| formula | space group | functional | result |
|---|---|---|---|
| Ba2B10O17 | P-1 | r2SCAN | occupation n_5p per Ba atom 5.9; centroid of the occupied Ba 5p PDOS (E_VBM = 0) -10.17 eV; occupation n_2p per B atom 1.1; centroid of the occupied B 2p PDOS (E_VBM = 0) -5.35 eV; occupation n_2p per O atom 5.0; centroid of the occupied O 2p PDOS (E_VBM = 0) -3.17 eV |
| monoclinic YbMnSi2O7 | C2, No. 5 | r2SCAN+U | occupation n_5d per Yb atom 1.1; occupied Yb 5d band center relative to the Fermi level -4.20 eV; occupation n_4f per Yb atom 13; occupied Yb 4f band center relative to the Fermi level -2.14 eV; occupation n_3d per Mn atom 4.9; occupied Mn 3d band center relative to the Fermi level -3.88 eV |
| CuSc2SbO6 | R3 | r2SCAN | occupation n_3d per Cu atom 9.8; centroid of the occupied Cu 3d PDOS (E_VBM = 0) -0.58 eV; occupation n_3d per Sc atom 1.2; centroid of the occupied Sc 3d PDOS (E_VBM = 0) -5.19 eV; occupation n_5s per Sb atom 0.7; centroid of the occupied Sb 5s PDOS (E_VBM = 0) -10.13 eV |
| tetragonal Sr3AlHO4 | I4/mcm, No. 140 | r2SCAN | occupation n_3p per Al atom 0.7; centroid of the occupied Al 3p PDOS (E_VBM = 0) -2.59 eV; occupation n_2p per O atom 5.3; centroid of the occupied O 2p PDOS (E_VBM = 0) -1.61 eV; occupation n_1s per H atom 1.6; centroid of the occupied H 1s PDOS (E_VBM = 0) -1.30 eV |
| ScFeRu2C | P4/mmm | r2SCAN | occupation n_3d per Sc atom 1.8; occupied Sc 3d band center relative to the Fermi level -2.50 eV; occupation n_3d per Fe atom 6.5; occupied Fe 3d band center relative to the Fermi level -3.15 eV; occupation n_4d per Ru atom 7.2; occupied Ru 4d band center relative to the Fermi level -2.62 eV |
| monoclinic CsLaCdO3 | P21/m, No. 11 | r2SCAN | occupation n_4d per Cd atom 9.9; centroid of the occupied Cd 4d PDOS (E_VBM = 0) -6.82 eV; occupation n_2p per O atom 5.0; centroid of the occupied O 2p PDOS (E_VBM = 0) -1.03 eV |
| rhombohedral LaNiCu2 | R3m, No. 160 | r2SCAN | occupation n_5d per La atom 2.4; occupied La 5d band center relative to the Fermi level -2.38 eV; occupation n_4f per La atom 0.2; occupied La 4f band center relative to the Fermi level -2.06 eV; occupation n_3d per Ni atom 8.9; occupied Ni 3d band center relative to the Fermi level -1.69 eV |
| triclinic C10H11BrN4 | P-1, No. 2 | r2SCAN+rVV10 | occupation n_2p per C atom 2.8; centroid of the occupied C 2p PDOS (E_VBM = 0) -4.92 eV; occupation n_1s per H atom 0.7; centroid of the occupied H 1s PDOS (E_VBM = 0) -5.57 eV; occupation n_2p per N atom 3.2; centroid of the occupied N 2p PDOS (E_VBM = 0) -3.98 eV |
| NASICON-type NaHf2(AsO4)3 | - | r2SCAN | occupation n_2p per O atom 5.0; centroid of the occupied O 2p PDOS (E_VBM = 0) -2.24 eV |
| MgAlCrO4 | Imma | r2SCAN+U | occupation n_3p per Al atom 0.6; centroid of the occupied Al 3p PDOS (E_VBM = 0) -4.66 eV; occupation n_3d per Cr atom 4.1; centroid of the occupied Cr 3d PDOS (E_VBM = 0) -1.97 eV; occupation n_2p per O atom 5.2; centroid of the occupied O 2p PDOS (E_VBM = 0) -3.42 eV |
| monoclinic Co5(TeO3)4Cl2 | C2/c, No. 15 | r2SCAN+U+rVV10 | occupation n_3d per Co atom 7.2; centroid of the occupied Co 3d PDOS (E_VBM = 0) -2.61 eV; occupation n_5s per Te atom 1.4; centroid of the occupied Te 5s PDOS (E_VBM = 0) -8.67 eV; occupation n_5p per Te atom 1.9; centroid of the occupied Te 5p PDOS (E_VBM = 0) -4.63 eV |
| Fe2RhPd3 | Cmmm | r2SCAN | occupation n_3d per Fe atom 6.4; occupied Fe 3d band center relative to the Fermi level -3.89 eV; occupation n_4d per Rh atom 8.4; occupied Rh 4d band center relative to the Fermi level -2.55 eV; occupation n_4d per Pd atom 9.3; occupied Pd 4d band center relative to the Fermi level -3.35 eV |
| ZrRuIn5 | P4/mmm | r2SCAN | occupation n_4d per Zr atom 3.2; occupied Zr 4d band center relative to the Fermi level -2.20 eV; occupation n_4d per Ru atom 7.7; occupied Ru 4d band center relative to the Fermi level -2.00 eV; occupation n_5s per In atom 1.0; occupied In 5s band center relative to the Fermi level -6.16 eV |
| monoclinic CaScPu2O8 | P2, No. 3 | r2SCAN+U | occupation n_2p per O atom 4.7; centroid of the occupied O 2p PDOS (E_VBM = 0) -2.84 eV |
| monoclinic C8H14Br2N2O2 | P21/c, No. 14 | r2SCAN+rVV10 | occupation n_2p per N atom 3.7; centroid of the occupied N 2p PDOS (E_VBM = 0) -4.74 eV; occupation n_4p per Br atom 5.1; centroid of the occupied Br 4p PDOS (E_VBM = 0) -1.41 eV |
| tetragonal Y4AsS3 | I4/mmm, No. 139 | r2SCAN | occupation n_4d per Y atom 2.1; occupation n_4s per As atom 1.5; occupied As 4s band center relative to the Fermi level -11.76 eV; occupation n_4p per As atom 3.9; occupied As 4p band center relative to the Fermi level -3.58 eV; occupation n_3p per S atom 4.7 |